Computed values

PBEsol predicts that the (10-10) facet of ZrHf2CN2 (P-3m1) (11.2 Å film) has an electron work function of 3.79 eV.
PBE predicts that the (100) facet of TiAl3-type Pt3V (7.7 Å film) has an electron work function of 5.09 eV.
PBEsol gives the (100) facet of Cu2RhZr3 (Cmmm) (4.5 Å film) an electron work function of 3.68 eV.
PBEsol gives a slab cut parallel to the (001) plane of Co2Fe (about 8 Å thick ({0001} on the underlying hexagonal axes)) an electron work function of 5.13 eV.
r2SCAN gives the (010) facet of Sn2Ni3Ag2 (Cm) (6.0 Å film) an electron work function of 4.45 eV.
PBE gives the (10-10) facet of CuRu (R-3m) (6.0 Å film) an electron work function of 4.72 eV.
r²SCAN+SOC gives the (010) facet of W3V (Cmmm) (4.4 Å film) an electron work function of 4.74 eV.
PBEsol predicts that the (110) facet of β-AlLi (11.2 Å film) has an electron work function of 4.08 eV.
LDA predicts that a two-dimensional structure of SnZrSe4 (C2/m) (2 layers) has an electron work function of 6.01 eV.
In the lab, SiC (phase not stated) shows a work function of 3.5 eV (effective Richardson value, thermionic emission). PBEsol gives the (10-10) surface of SiC (P63/mmc) (7.4 Å film) an electron work function of 6.07 eV.
PBE predicts that As substituting for Te (6-fold site) in a sheet of Sc2Te3 (8.33% As) has an electron work function of 5.62 eV.
PBEsol gives the (010) surface of NbW3 (Cmmm) (6.7 Å film) an electron work function of 4.88 eV.